When KAg2BS3 [P2/c] is calculated with r2SCAN+rVV10, the energy of formation is -0.59 eV/atom.

We ran DFT-HSE06 on K3SI [Pm-3m] and found that its calculated least direct gap is 2.68 eV.

When Pb6Te5I2 [C2/m] is calculated with DFT-PBEsol, the volume is 36.0 Å³/atom.

When MnMgTe2 [Pnnm] is calculated with a study of an altermagnet's splitting in HSE06 (with r2SCAN+rVV10's k-mesh correction), the mean altermagnetic splitting in HSE06 is 0.098 eV.

We ran DFT-PBEsol on K2S2O7 [P1] and found that its energy of formation is -1.75 eV/atom. In experiments on K2S2O7 (monoclinic, C2/c), the formation enthalpy is -1984.5 kJ/mol (298 K).

When SnIrSc [P-62m] is calculated with DFT-PBE, the net moment is 0.00 μB/atom.

When HfLi2Cs2Te4 [C222] is calculated with DD-r2SCANH with spin-orbit coupling, the calculated band gap is 3.18 eV.

When CsAgCl3 [I4/mmm] is calculated with HSE06+D3, the calculated band gap is 0.14 eV.

When Ca2LaBr6 [P21/m] is calculated with DFT-HSE06, the calculated least direct gap is 0.79 eV.

We ran r2SCAN+rVV10 on CaBiBr2 [P-3m1] and found that its volume is 34.0 Å³/atom.

When MgAcCsPoTe2 [Cmcm] is calculated with DFT-HSE06, the calculated band gap is 2.79 eV.

We ran r2SCAN+U+rVV10 on Pb8FeSi6O21 [C2/c] and found that its energy of formation is -2.19 eV/atom.

We ran DFT-r2SCAN on Li2PbO3 [C2/c] (remark: the crystal is unstable) and found that its energy to give off O2 is 1.46 eV per molecule.

We ran DFT-HSE06 on MgLi4As2 [R-3m] and found that its calculated least direct gap is 1.80 eV.

We ran DFT-r2SCAN on Ga3Au2 [P6_3/mmc] and found that its calculated band gap is 0.00 eV.

When B2H5Cl [P21/m] is calculated with r2SCAN+rVV10, the net moment is 0.00 μB/atom.

When CrNiKF6 [F-43m] is calculated with DFT-r2SCAN, the energy of formation is -2.83 eV/atom.

When Fe2Cs3Cl9 [P-3m1] is calculated with r2SCAN+rVV10, the density is 3.62 g/cm³, the energy above competing phases is 27 meV/atom and the cohesive energy is 3.47 eV/atom.

We ran DFT-r2SCAN on Zn3SeO6 [R3] and found that its density is 6.16 g/cm³, its energy above competing phases is 75 meV/atom and its cohesive energy is 3.60 eV/atom.

When half-Heusler NiTbSb [F-43m] is calculated with DFT-r2SCAN, the energy of formation is -1.01 eV/atom.

We ran DFT-PBEsol on TiScTe2 [P-3m1] and found that its net moment is 0.00 μB/atom.

When Sb2S3 (antimony trisulfide) [Cm] is calculated with DFT-r2SCAN, the density is 4.06 g/cm³, the energy above competing phases is 24 meV/atom and the cohesive energy is 3.07 eV/atom. As measured, Sb2S3 (Pnma) has a cohesive energy of 3.12 eV per atom (heats of formation). As measured, Sb2S3 (stibnite, Pnma) has a density of 4.63 g/cm³ (calculated from X-ray cell).

We ran DFT-r2SCAN on TlCdSr [Pnma] and found that its net moment is 0.00 μB/atom.

We ran r2SCAN+U on MnAs2O7 [P21] and found that its calculated band gap is 2.03 eV.